Calculated properties

Cu2O(100) with 5.6 bridging OH per nm² (a model of copper's native oxide), carrying the product of O-H* + CoCp2 → O-Co(C5H5)* + CpH, reaction Co(C5H5)* + H2 → CoH* + CpH, supercell area 1.43 nm², p_gas = 10 Pa by transition-state theory on rev-vdW-DF2//r²SCAN+rVV10 (remark: not checked against measurements; a bond of the adsorbed molecule is much longer than in the gas; a spin crossing wasn't calculated; its electronic state is in doubt; the precursor's own reaction is doubtful) → log10 of the net turnover frequency in s⁻¹ at 150 °C, neglecting competing reactions -9.3, log10 of the net turnover frequency in s⁻¹ at 250 °C, neglecting competing reactions -8.6, log10 of the net turnover frequency in s⁻¹ at 350 °C, neglecting competing reactions -6.2, log10 of the net turnover frequency in s⁻¹ at 450 °C, neglecting competing reactions -4.5
clean Ru(0001) surface, dimethylbis(methylcyclopentadienyl)hafnium adsorbed, 1.57 nm² supercell by transition-state theory on rev-vdW-DF2//r²SCAN+rVV10 (remark: this method missed its lab check on desorption; the adsorbed molecule has a nearly broken bond) → Arrhenius activation energy E_a,des for desorption of the intact molecule, T = 250 °C 2.61 eV, log10 of the molecular desorption rate constant in s⁻¹ at 150 °C -11.4, log10 of the molecular desorption rate constant in s⁻¹ at 250 °C -5.4, log10 of the molecular desorption rate constant in s⁻¹ at 350 °C -1.4, log10 of the molecular desorption rate constant in s⁻¹ at 450 °C 1.5
clean Mo(110) surface, triisobutylaluminium adsorbed on a full inhibitor layer of butanethiol (bound by BuSH → C4H9S* + ½ H2; 5.9 per nm²), 1.54 nm² supercell by optB88-vdW//r²SCAN+rVV10 (remark: not checked against measurements) → adsorption energy of the intact molecule, negative when bound -0.95 eV
amorphous MoO3 with 4.1 OH per nm² (a model of molybdenum's native oxide), carrying the product of O-H* + Ru(acac)2(CO)2 → O-Ru(acac)(CO)2* + Hacac, H2 adsorbed, 1.46 nm² supercell by r²SCAN+rVV10 (remark: not checked against measurements; one patch of a glass that a learned potential made; the precursor's own reaction is doubtful) → adsorption energy of the intact molecule, negative when bound -0.05 eV